Calculated properties

When O incorporated on the N sublattice in h-BN (at the experimental lattice parameters, charge state +1) is calculated with r2SCAN (remark: such values missed their lab check, which had only other elements), the B 1s binding-energy shift from the defect-free crystal in the initial-state approximation (average of 3 atoms 1.5 Å from the defect center) is 2.49 eV, the B 1s binding-energy shift from the defect-free crystal in the initial-state approximation (average of 3 atoms 2.9 Å from the defect center) is 1.17 eV and the B 1s binding-energy shift from the defect-free crystal in the initial-state approximation (average of 2 atoms 3.3 Å from the defect center) is 0.58 eV.

When Sb incorporated on the B sublattice in cubic BAs (F-43m, No. 216) (in the q = +2 charge state) is calculated with r2SCAN (remark: such values missed their lab check, which had only other elements), the B 1s binding-energy shift from the defect-free crystal in the initial-state approximation (average of 11 atoms 3.5 Å from the defect center) is 0.89 eV.